First-principles data

| crystal | space group | case | theory | remark | result |
|---|---|---|---|---|---|
| CaCrMnP2 | I-4m2 | (100) in-plane biaxial strain of +1.5% | r2SCAN | doubtful | E_strained − E_unstrained 3.077 meV atom⁻¹; avg. in-plane stress (+ = tension) 2.031 GPa |
| ZnTe | P6422 | -0.8% uniaxial strain along [1-100] | r2SCAN | - | E_strained − E_unstrained 0.440 meV atom⁻¹; uniaxial stress (+ tensile, − compressive) -0.602 GPa |